{"compound": "monoclinic Nb3W3C5 (niobium tungsten carbide)", "space_group": "Cm", "system": "biaxially strained by +1.6% in the (001) plane, cell otherwise fixed", "method": "DFT (PBE)", "N(E) within ~0.4 eV of E_F [states/eV per atom]": 0.416, "ΔE vs. the undeformed cell [meV/atom]": 9.424, "half-trace of the in-plane stress tensor (compression negative) [GPa]": 8.570}
{"compound": "cubic VO2 (vanadium oxide)", "space_group": "Fd-3m", "method": "revTPSS", "N(E) within ~0.4 eV of E_F [states/eV per atom]": 0.661, "DOS spin polarization near E_F [%]": 65.56, "maximum site-projected spin moment [μ_B]": 0.848}
{"compound": "SbB5N6", "space_group": "P3m1", "method": "r²SCAN+D3(BJ)-ATM+SOC", "N(E) within ~0.4 eV of E_F [states/eV per atom]": 0.039}
{"compound": "V2Al5", "space_group": "P4/mbm", "method": "DFT (PBE)", "N(E) within ~0.4 eV of E_F [states/eV per atom]": 0.593}
{"compound": "orthorhombic HfVO4 (hafnium vanadium oxide)", "space_group": "Pmc21", "method": "DFT (PBE)", "N(E) within ~0.4 eV of E_F [states/eV per atom]": 0.190, "DOS spin polarization near E_F [%]": 82.95, "maximum site-projected spin moment [μ_B]": 1.131}
{"compound": "trigonal Pb3C2Ge", "space_group": "P3m1", "method": "DFT (PBEsol)", "N(E) within ~0.4 eV of E_F [states/eV per atom]": 0.353}
{"compound": "VTaSe4", "space_group": "P-6m2", "system": "spins alternating (0001) planes", "method": "DFT (PBE)", "N(E) within ~0.4 eV of E_F [states/eV per atom]": 0.532, "maximum site-projected spin moment [μ_B]": 0.909}
{"compound": "Mo6PbS8", "space_group": "R-3", "system": "+3% biaxial strain in the (0001) plane", "method": "DFT (PBEsol)", "remark": "doubtful", "N(E) within ~0.4 eV of E_F [states/eV per atom]": 0.506}
{"compound": "rhombohedral RuCu4Al10 intermetallic", "space_group": "R-3m", "method": "DFT (r2SCAN)", "N(E) within ~0.4 eV of E_F [states/eV per atom]": 0.326}
{"compound": "orthorhombic Mo3ReS8 (molybdenum rhenium sulfide)", "space_group": "Pmm2", "system": "(010) biaxial strain, ε = -2%", "method": "DFT (r2SCAN)", "N(E) within ~0.4 eV of E_F [states/eV per atom]": 0.215}
{"compound": "trigonal CoAgNi intermetallic", "space_group": "P3m1", "method": "rev-vdW-DF2", "remark": "doubtful", "N(E) within ~0.4 eV of E_F [states/eV per atom]": 1.145, "maximum site-projected spin moment [μ_B]": 1.723}
{"compound": "hexagonal CaMg9Co2 intermetallic", "space_group": "P6/mmm", "system": "uniaxial [1-100] strain of -0.8%", "method": "DFT (PBEsol)", "N(E) within ~0.4 eV of E_F [states/eV per atom]": 0.707, "ΔE vs. the undeformed cell [meV/atom]": 0.156, "uniaxial stress (tension positive) [GPa]": -0.272}
{"compound": "orthorhombic Nb3HfO8 (niobium hafnium oxide)", "space_group": "C222", "method": "DFT (PBEsol)", "remark": "doubtful", "N(E) within ~0.4 eV of E_F [states/eV per atom]": 0.391}
{"compound": "GeSi2C3", "space_group": "Cm", "method": "DFT (PBE)", "N(E) within ~0.4 eV of E_F [states/eV per atom]": 0.185}
{"compound": "AlB2P3", "space_group": "P3m1", "method": "vdW-DF-cx", "remark": "doubtful: the average over energy may be far from the value at the Fermi level itself, and can even change the other way", "N(E) within ~0.4 eV of E_F [states/eV per atom]": 0.205}
{"compound": "orthorhombic Nb3ZrO8 (niobium zirconium oxide)", "space_group": "Pmm2", "method": "DFT (PBEsol)", "remark": "doubtful", "N(E) within ~0.4 eV of E_F [states/eV per atom]": 0.743}